* Sr3CaO4 (Pm-3m): WC calculated VBM–CBM gap 3.2 eV